Within rev-vdW-DF2, the molybdenum film growth reaction Mo(PF3)6(g) + 9 CH3OH(g) → Mo(s) + 9 CO(g) + 6 PH3(g) + 18 HF(g) (remark: this method missed its lab check, putting depositions too far uphill) is found to have an electronic energy change of the reaction, ΔE of 25.66 eV, a reaction free energy ΔG(T = 200 °C, pi = 1 bar for each gas) of 6.67 eV, a reaction free energy ΔG(T = 300 °C, pi = 1 bar for each gas) of 3.32 eV and a reaction free energy ΔG(T = 400 °C, pi = 1 bar for each gas) of -0.05 eV.
Within r2SCAN+rVV10//rev-vdW-DF2, the reaction Ru(CH2CHCHCH2)(PhEt)(g) + 5 H2(g) → Ru(s) + PhEt(g) + 4 CH4(g) (PhEt: ethylbenzene) (remark: this method missed its lab check, putting depositions too far uphill) is found to have an electronic energy change of the reaction, ΔE of -6.03 eV, a reaction free energy ΔG(T = 200 °C, pi = 1 bar for each gas) of -5.10 eV, a reaction free energy ΔG(T = 300 °C, pi = 1 bar for each gas) of -5.06 eV and a reaction free energy ΔG(T = 400 °C, pi = 1 bar for each gas) of -5.00 eV.
Within rev-vdW-DF2, the reaction 1/2 [RhCl3]2(g) + 3/4 Si2H6(g) → Rh(s) + 3/2 SiCl2(g) + 9/4 H2(g) (remark: this method missed its lab check, putting depositions too far uphill) is found to have an electronic energy change of the reaction, ΔE of -2.08 eV, a reaction free energy ΔG(T = 200 °C, pi = 1 bar for each gas) of -3.68 eV, a reaction free energy ΔG(T = 300 °C, pi = 1 bar for each gas) of -3.98 eV and a reaction free energy ΔG(T = 400 °C, pi = 1 bar for each gas) of -4.27 eV.
the reaction Ir(MeCp)(chd)(g) + 63/2 N2O(g) → Ir(s) + 12 CO2(g) + 63/2 N2(g) + 15/2 H2O(g) (chd: 1,3-cyclohexadiene) was studied in r2SCAN+rVV10//rev-vdW-DF2 (remark: this method missed its lab check, putting depositions too far uphill), where its electronic energy change of the reaction, ΔE equals -78.57 eV, its reaction free energy ΔG(T = 200 °C, pi = 1 bar for each gas) equals -93.31 eV, its reaction free energy ΔG(T = 300 °C, pi = 1 bar for each gas) equals -96.10 eV and its reaction free energy ΔG(T = 400 °C, pi = 1 bar for each gas) equals -98.94 eV.
the reaction Ir(EtCp)(cod)(g) + AlH3(N(CH3)3)(g) → IrAl(s) + cyclo[C(CHCH3)CHCHCHCH](g) + 5 C2H4(g) + HCN(g) + 2 H2(g) (cod: 1,5-cyclooctadiene) was studied in r2SCAN+rVV10//rev-vdW-DF2 (remark: this method missed its lab check, putting depositions too far uphill), where its electronic energy change of the reaction, ΔE equals 3.77 eV, its reaction free energy ΔG(T = 200 °C, pi = 1 bar for each gas) equals -2.35 eV, its reaction free energy ΔG(T = 300 °C, pi = 1 bar for each gas) equals -3.49 eV and its reaction free energy ΔG(T = 400 °C, pi = 1 bar for each gas) equals -4.62 eV.
the reaction Co(CO)3(NO)(g) + Al(CH3)3(g) → CoAl(s) + HCN(g) + 4 CO(g) + 2 H2(g) + CH4(g) was studied in rev-vdW-DF2 (remark: this method missed its lab check, putting depositions too far uphill), where its electronic energy change of the reaction, ΔE equals 2.39 eV, its reaction free energy ΔG(T = 200 °C, pi = 1 bar for each gas) equals -1.67 eV, its reaction free energy ΔG(T = 300 °C, pi = 1 bar for each gas) equals -2.40 eV and its reaction free energy ΔG(T = 400 °C, pi = 1 bar for each gas) equals -3.12 eV.